First-principles data

compound, case, theory, remark, "log10(equilibrium coverage) of the molecularly adsorbed species at 250 °C, as a fraction of sites and with reactions neglected"
a-SiO2 slab with 4.1 surface OH per nm², "tris(tert-butoxy)(hydroxy)silane adsorbed on a full inhibitor layer of (dimethylamino)trimethylsilane (bound by SiMe3(NMe2) + H* → SiC3H9* + C2H7N; 2.8 per nm²), less one molecule per cell,, 1.45 nm² cell, gas at 10 Pa", transition-state theory on r2SCAN+rVV10, not checked against measurements; one patch of a glass that a learned potential made; the slab has a lower form; with estimated vibrations, -7.6